polar orthorhombic (Pca21) ZrO2 with La on 3.12% of the cation sites, Gd on 3.12% of the cation sites and compensating vacancies on 1.56% of the O sites, stress-free, one quasi-random Zr30LaGdO63 cell by HSE06 => ⟨ε^S⟩, static relative permittivity 25.5, κ along the long axis a (static, fixed strain) 21.8, εb at fixed strain (static) 26.7, static relative permittivity εr along the polar c-axis at constant strain 28.2
substrate-free film of 6 cation layers cut parallel to (10-10) from a wurtzite-type GaN crystal (P63mc), (2×1) surface cell of 33 Å², 2 NH3 adsorbed per side by PBEsol on r2SCAN+rVV10 geometries (remark: not checked against measurements; sensitive to the arrangement of H) => abs(E_vac(top face) − E_vac(bottom face)) 0.00 eV
m-hafnium(IV) oxide, Hf-site Ni, charge +1, spin 1/2, about C1 symmetry, nucleus: Hf with 7 O at 2.04 to 2.37 Å, 2.37 Å from the atom with the most spin by HSE06 (remark: hardly checked against measurements for such a metal; a lower, rearranged state exists; the ground state is unsure; the isotropic part lacks core polarization) => isotropic component of the ¹⁷⁷Hf hyperfine tensor -10.9 MHz, axial part (A∥ − A_iso)/2 of the ¹⁷⁷Hf hyperfine tensor -0.49 MHz
monoclinic Lu2Mo2C3 [C2/m, monoclinic], r2SCAN-relaxed structure, b < c < a by LAK + Boltzmann transport with a constant mean free path (remark: not checked against measurements) => transverse orbital magnetoresistance Δρ/ρ at Bλ = 100 T nm (averaged over three axes) 1.9 %, transverse orbital magnetoresistance Δρ/ρ at Bλ = 1000 T nm (averaged over three axes) 62 %, relative resistivity change from orbital motion in a longitudinal magnetic field, averaged over three axes at Bℓ = 100 T nm 0.86 %, relative resistivity change from orbital motion in a longitudinal magnetic field, averaged over three axes at Bℓ = 1000 T nm 26 %
zinc-blende gallium monophosphide, Ga-site Fe by r2SCAN with HSE06 band edges (remark: this method missed its lab check on levels) => E_ZPL (electron capture, initial charge 0) 1.31 eV, relaxation energy for electron capture in charge state 0 0.16 eV, mean phonon energy ħω for electron capture at q = 0 29 meV, Huang–Rhys factor S (lower bound, electron capture, q = 0) 5.5, classical barrier for nonradiative electron capture in the 0 charge state 2.05 eV, emission linewidth at 300 K for electron capture by the 0 charge state 0.23 eV
one additional In atom in normal-density a-SiO2 (bond-switching model), total charge +1, sample mean over the set of cells by PBEsol on r2SCAN geometries (remark: not checked against measurements; the glass is a bond-switching model) => Em (10 Å, from lowest-energy site) 0.87 eV
lone niobium adatom on suspended monolayer 1H-WS2 with a tungsten monovacancy, landing site, 80 atoms in the sheet supercell by HSE06+rVV10 on r2SCAN+rVV10 geometries => HOMO energy referenced to vacuum at the atom-bearing face -6.17 eV, lowest unoccupied molecular orbital (LUMO) energy with respect to the vacuum on the atom's side of the sheet -5.80 eV
the gas-phase dissociative electron attachment e⁻ + Me2SO2 → CH3SO2⁻ + CH3, parent molecule: dimethyl sulfone by CCSD(T)//ωB97X-D3(BJ) (remark: not checked against measurements) => thermochemical threshold at 0 K 0.54 eV
Si30C10O55H30 supercell representing OSG (SiCOH) with 1 terminal methyl per 3 Si, one He atom, one amorphous cell, at the diffusion path's bottleneck, nearest atom 2.08 Å from its center in the gas-free matrix, minimum penetrant–matrix distance He–H 2.19 Å by r2SCAN on r2SCAN+rVV10 geometries (remark: not checked against measurements; the glass is a bond-switching model) => Ea for permeation (highest transition state on the easiest route through the glass vs. the free gas) 0.06 eV, diffusion barrier (highest point on the lowest-barrier path through the glass, relative to the lowest-energy site) 0.07 eV
bare (100) face of TiN, reaction Ru(C6H6)(chd) → Ru(chd)* + C6H6* (Ru(C6H6)(chd) = (benzene)(1,3-cyclohexadiene)ruthenium) at a full inhibitor layer of aniline (bound by aniline → C6H6N* + ½ H2; 4.5 per nm²), less one molecule per cell,, 1.78 nm² surface unit cell by rev-vdW-DF2//r2SCAN+rVV10 (remark: not checked against measurements; from a constrained structure, not a true saddle) => transition-state energy relative to the separated reactants 2.69 eV, ΔETS = ETS(with inhibitor) − ETS(without inhibitor), best site on each surface 3.39 eV
C15 LaPt2, relaxed using the r2SCAN functional by LAK => ballistic-limit conductance per cross-sectional area, current crossing the (001) plane 0.281 ×10¹⁵ S/m², ballistic-limit conductance per cross-sectional area, current crossing the (110) plane 0.295 ×10¹⁵ S/m², ballistic-limit conductance per cross-sectional area, current crossing the (111) plane 0.302 ×10¹⁵ S/m²
pristine Co(0001) slab, band of the antisymmetric C-H stretch of CH2 bonded to C and S (mixed with the antisymmetric C-H stretch of CH3 bonded to C; one mode per cell) at the reacting site after the step EtSH → SEt* + H* (EtSH dissociates at a bond to H), 0.8 nm² supercell by PBEsol (remark: not checked against measurements; the product may have lower forms) => infrared intensity per cell for polarization perpendicular to the surface 0.9 km/mol